First-principles data

1. gas-phase reaction Al(N(CH3)2)2(Me-amd) → Al(N(CH3)2)2 + Me-amd, Me-amd: N,N'-dimethylacetamidinate: ωB97M(2)//PBE0-D3(BJ) (remark: not checked against measurements) reaction enthalpy at 298 K 490.9 kJ/mol
2. SiSiSi adsorbed on Mo(110): rev-vdW-DF2 (remark: this method missed its lab check) formation energy (against SiH4(g) and H2(g)) -3.36 eV
3. aqueous [Cr(NH3)3(OH)(H2O)2]²⁺, octahedral, quartet: B3LYP-D4/C-PCM with no outer waters shortest bond length from Cr to ammonia 2.067 Å, longest bond length from Cr to ammonia 2.093 Å, bond length from Cr to hydroxide 1.873 Å, shortest bond length from Cr to water 2.074 Å, longest bond length from Cr to water 2.097 Å
4. O-decorated Σ3 (111)[1-10] STGB of BCC W, interstitial, 5.75 solute atoms per nm²: r2SCAN meta-GGA shortest O-W distance 2.12 Å, Bader charge of the O solute -1.29 e, expansion normal to the boundary, relative to the clean one 0.11 Å
5. amorphous In-Zn oxide (In:Zn = 1:1), In atom (bonded to 6 O; 3.39 Å from the defect) at an O vacancy holding two H (charge 0; as two H on metals; the missing O was bonded to 4 In; nearest metals In at 2.1 Å, In at 2.1 Å, In at 2.3 Å, In at 2.5 Å and In at 3.5 Å): LAK on r2SCAN geometries (remark: such values missed their lab check, which had only other elements; a learned potential made the glass; includes a lasting rearrangement of the glass) quadrupole coupling C_Q of ¹¹⁵In -259 MHz
6. polar orthorhombic (Pca21) Hf0.5Zr0.5O2 with Pb on 6.25% of the cation sites and compensating vacancies on 3.12% of the O sites, stress-free, one quasi-random Hf15Zr15Pb2O62 cell: DFT (PBEsol) (remark: not checked against measurements) mean optical permittivity 5.47
7. bare monoclinic HfO2(-111), band of the umbrella of CH3 bonded to N (mixed with the antisymmetric deformation of CH3 bonded to N; 2 modes per cell) at the reacting site after the step SiMe3(NMe2) → SiMe3* + NMe2*, 1.3 nm² cell: DFT (PBEsol) (remark: such values missed their lab check in r2SCAN+rVV10; the product may have lower forms) harmonic wavenumber (intensity-weighted mean) 1365 cm-1
8. silicon, carbon–bismuth defect pair (C_Si–Bi_Si), charge -1, atom: Si with 3 Si at 2.31 to 2.34 Å and 1 Bi at 2.65 Å, 2.7 Å from the defect: r2SCAN ΔSCF (remark: such values missed their lab check; one k-point can split like atoms by about 0.3 eV; the frozen core may make Si's shifts 10 to 20% too large) core-level Si 2p binding-energy shift (relative to the perfect crystal) -0.51 eV, initial-state part of the Si 2p shift (relative to the perfect crystal) -0.34 eV, final-state (screening) part of the Si 2p shift (relative to the perfect crystal) -0.17 eV